Calculated properties

HSE predicts that F_i in a-In-Zn-O (In:Zn = 2:1) (remark: a learned potential made the glass; not checked against measurements; a lower hop is often missed; one hop doesn't show how mobile it is) has a standard deviation over sites of the lowest single-hop barrier for F migration, charge -1 of 0.43 eV. DD-PBE0 gives an O vacancy in amorphous In-Sn oxide (In:Sn = 5:1) (remark: a learned potential made the glass; not checked against measurements) a σ_sites of the minimum single-hop vacancy hopping barrier, q = +2 of 0.41 eV.